Simulation summary

crystal; case; method; remark; result
freestanding (1̄11)-oriented monoclinic ZrO₂ (P21/c) thin film with a thickness of 6 cation layers; unpassivated, 1 Hf on Zr sites per 44 Å² surface cell, dopants in the central layers; one-shot HSE06 on r2SCAN+rVV10 orbitals and geometries; not checked against measurements; solution energy (taking up monoclinic HfO2 and giving off monoclinic ZrO2) 0.004 eV per Hf
a free-standing (110) film of 6 cation layers cut from rutile (P42/mnm) GeO2; 2×1 cell, bare, doped with 1 Hf for Ge per 36 Å² cell, dopants in the second cation layer; one-shot HSE06 on r2SCAN+rVV10 orbitals and geometries; not checked against measurements; solution energy (taking up monoclinic HfO2 and giving off rutile GeO2) 1.246 eV per Hf